Within PBEsol+D3, Ag1 B1 S2 (No. 122) is found to have a C11 of 166.6 GPa, a C12 of 98.07 GPa, a C13 of 98.58 GPa and a C33 of 124.2 GPa.
L11 NiCu (No. 166) was studied in r2SCAN, where its lattice parameter a equals 2.481 angstrom and its unit cell dimension c equals 12.25 angstrom.
Within PBEsol, Sn replacing Al (SnAl) in Al1 In1 O6 Sc1 Y1 (No. 146) (substitution level 1/4) is found to have a substitutional energy of 5.22 eV.
A neutral Cd-site vacancy (VCd) (site 3 of 3) in Cd1 Pb1 Te2 (No. 1) (24-atom supercell, referenced to the pure elements) was studied in PBEsol, where its formation enthalpy equals 1.49 eV.
Within PBE+D3(BJ), Bi8 Se5 Te1 (No. 10) is found to have a formation energy of -0.25 eV/atom.
A freestanding sheet of Sb2 Se1 Te2 (No. 6) (thickness 1 layer) was studied in PBE+D3(BJ), where its formation energy equals -0.09 eV/atom.
Within PBEsol, the (010) surface of HfZrSi2 (Pmc21) (10.5 Å film) is found to have an E_surf of 2.53 J m⁻².
A (010)-oriented surface of brookite (TiO2) (9.2 Å thick film) was studied in PBE, where its electron affinity equals 5.38 eV. Measurements on TiO2 (phase not stated) find an electron affinity of 4.1 eV.
A neutral H interstitial (H_i) in Cu1 Ta1 (No. 166) (simulation box of 32 atoms) was studied in PBE, where its density of electronic states g(E) within roughly 0.4 eV on either side of the Fermi level equals 0.720 states/eV per atom.
Ca1 Cl1 P1 Sr1 (No. 123) was studied in rSCAN (remark: doubtful: it includes the strain energy of another functional's geometry), where its formation energy equals -1.82 eV/atom.
wolframite-type ScTaO4 was studied in PBEsol, where its atomic volume equals 11.5 Å3/atom.
H1 Li1 O1 (No. 129) was studied in r²SCAN+D3(BJ), where its formation energy equals -1.67 eV/atom. As measured, H1 Li1 O1 (P4/nmm) has a formation enthalpy of -484.9 kJ/mol, or -1.675 eV/atom (tetragonal, 298 K).
Within PBEsol, Cl replacing F (ClF) in villiaumite (NaF) (substitution level 1/16) is found to have a substitutional energy of 2.53 eV.
Within revPBE, a neutral Hf-site vacancy (VHf) in C2 Hf1 Zr1 (No. 166) (simulation box of 28 atoms) is found to have a density of electronic states g(E) within roughly 0.4 eV on either side of the Fermi level of 0.295 states/eV per atom.
Within PBEsol, B20 NiSi (P213) is found to have a lattice parameter a of 4.469 angstrom, a mass per unit volume of 6.457 g/cm3, a mean NN distance of 2.342 angstrom and a shortest interatomic distance of 2.342 angstrom. Experimentally, NiSi (orthorhombic, Pnma) has a density of 5.92 g/cm³ (theoretical density).
Within PBE, a film, in (0001) orientation, of Al2 O3 (ca. 9 Å thick, outermost aluminum exchanged for indium) is found to have a valence band maximum below the vacuum level of 4.45 eV.
Within PBEsol, a (010)-oriented Al1 Ga5 P6 surface (No. 8) (11.7 Å thick film) is found to have an electron affinity of 4.18 eV.
Within HSE06, a freestanding sheet of O1 Sn1 (No. 31) (4 monolayers) is found to have an electron affinity of 3.09 eV. As measured, O1 Sn1 (P4/nmm) has an electron affinity of 3.8 eV (printed film about 4 nm thick, UPS).
Within r2SCAN, a (100)-oriented Pd1 S1 Se1 surface (No. 29) (11.5 Å thick film) is found to have an electron work function of 4.70 eV.
Within PBEsol, Te replacing Cl (TeCl) in Cl1 K1 (substitution level 1/16) is found to have a lattice parameter a of 6.286 angstrom, an average of the 6 shortest interatomic distances from the doping site of 3.313 angstrom and a relative change in volume per atom of 3.074 %.
Within PBEsol, a (10-10)-oriented Cl2 Cs1 I1 surface (No. 166) (7.2 Å thick film) is found to have a valence band maximum below the vacuum level of 5.90 eV.
A freestanding sheet of Mo1 S2 Se3 Te1 W2 was studied in r2SCAN (remark: doubtful), where its valence band maximum below the vacuum level equals 5.62 eV.
B1 PbS was studied in HSE06, where its calculated Eg^dir equals 0.941 eV. Experimentally, PbS (Fm-3m) has a smallest direct gap of 0.41 eV (rocksalt, 300 K).
Within MACE-MPA-0 (machine-learned potential), a neutral Ge-site vacancy (VGe) (next to 4 Si) in Ge1 Si2 (No. 156) (36-atom simulation cell, Ge-rich chemical potentials) is found to have a formation enthalpy of 1.62 eV.